DFT results

Calculations on ordered Ta0.5Nb0.5Pd3 (space group P-6m2) with LDA (remark: doubtful: it includes the strain energy of another functional's geometry) yield a mixing energy relative to NbPd3 and TaPd3 in the P63/mmc structure of -0.237 meV atom⁻¹.